{"formula": "surface-bound AlH2(acac) on Mo(110)", "case": "acac: acetylacetonate", "xc": "r2SCAN+rVV10//rev-vdW-DF2", "remark": "the same calculation in rev-vdW-DF2 missed its lab check on binding energies; some starts fell apart, so it may be short-lived", "harmonic free energy of adsorption at 10 Pa (200 °C) [eV]": -2.47, "harmonic free energy of adsorption at 10 Pa (300 °C) [eV]": -2.15, "harmonic free energy of adsorption at 10 Pa (400 °C) [eV]": -1.84}